Simulation summary

splitting of chemisorbed NbI4 into adsorbed NbI3 and an iodine adatom on Si-terminated NbSi2(10-12) by rev-vdW-DF2 (remark: the surface itself rearranges) → stretched Nb-I bond length in the TS geometry (bond breaking) 3.90 Å, rigid-slab imaginary frequency at the first-order saddle point, given as a positive number 36 cm⁻¹, net QTAIM charge on the adsorbate in the transition state -0.63 e, zero-point energy correction to the forward activation energy -0.01 eV